First-principles data

| Formula | Symmetry | Theory | Result |
|---|---|---|---|
| YPdP | P63/mmc | DFT-PBEsol | average volume per atom 18 Å3/atom |
| TeAsI | P6_3mc | MACE-MPA-0+D3(BJ) (machine-learned potential) | isotropic shear modulus μ (Hill approximation) 12.93 GPa; polycrystalline Young's modulus (Hill) 33.68 GPa; elastic modulus C11 60.93 GPa; elastic modulus C12 25.15 GPa; elastic modulus C13 13.37 GPa; elastic modulus C33 39.86 GPa |